formula, space group, system, theory, remark, result
Mo3 Si1, "Pm-3n, #223", "iron diffusing by the vacancy mechanism, on Mo's site, paired with a vacancy of Mo, rich limits set by the pure elements or spontaneous vacancies, ignoring other compounds", RPBE on r2SCAN geometries, the same calculation in r2SCAN missed its lab check; an upper bound; diffusion in real samples may be far faster, "activation energy of diffusion with equilibrium vacancies, Mo-rich 4.03 eV; activation energy of diffusion with equilibrium vacancies, Si-rich 3.62 eV"
hexagonal La2O3, "P-3m1, #164", "nickel replacing lanthanum (NiLa), net spin 6 μB at charge +3 and 5 μB at charge +2", DD-r2SCAN, the same atoms are lower as another defect; the spin is unsure; the host also self-traps holes; such values missed their lab check, "E_opt (vertical), hole photoionization to the valence band from charge +3 2.15 eV"
single Ge adatom on monolayer WSe2, -, -, rev-vdW-DF2, not checked against measurements, energy change on adsorbing an isolated atom on the surface (negative if bound) -1.088 eV
reaction Ni(CH2CHCH2)Cp(g) + 3/2 Si2H6(g) → NiSi2(s) + CpH(g) + SiH3CH2CHCH2(g) + 5/2 H2(g), -, -, ωB97M(2) with measured sublimation enthalpies and rev-vdW-DF2's formation energy of the solid, the same calculation in ωB97M-V missed its lab check, ΔH_rxn(298 K) -1.12 eV
GaN(10-10) fully covered with Ga–NH2 and N–H groups (one adsorbate per top-layer Ga or N), -, "band of the Ga-N stretch of NH2 bonded to Ga (2 modes per cell) at the reacting site before the step N-H* + SiMe3(NMe2) → N-SiMe3* + HNMe2, 1.0 nm² cell", r2SCAN+rVV10, -, intensity-weighted average harmonic wavenumber 597 cm-1; harmonic vibrational frequency upon H-to-D isotopic substitution 577 cm-1
orthorhombic (Pca2_1) Hf0.5Zr0.5O2(001) ferroelectric capacitor with Mo(110) electrodes at zero bias, -, "8 cation planes thick, ordered alloy, bcc Mo strained to fit the film, abrupt single-domain model, polarization counted from cubic fluorite, with Ta in place of all the outermost cations and 1/2 O added for each outermost cation at its top interface, at the bottom electrode", PBEsol with a finer k-mesh on r2SCAN+rVV10 geometries, the same calculation in r2SCAN+rVV10 missed its lab check; includes any change in the interface's bonding, switching-induced shift of the electron injection barrier (P away from minus toward the electrode) 0.10 eV
clean (10-10) face of InN, -, "reaction N2H4(g) → N2H3* + H* (dissociative adsorption; N2H3 goes to the In atom and H to the N atom) at two top atoms that face each other across a trough (bare In and bare N), 1.61 nm² cell", rev-vdW-DF2//r2SCAN+rVV10, not checked against measurements, ΔE_ads before reaction (negative if bound) -1.74 eV; reaction energy relative to the separated reactants -2.19 eV
rutile SnO2, P42/mnm, "Hg on Sn's site, in its lowest form at each charge", DFT-HSE06, not checked against measurements, "trace of the relaxation volume tensor for q = -1, EF at the VBM 7.6 Å3; relaxation volume for q = -1, EF at the CBM -1.2 Å3"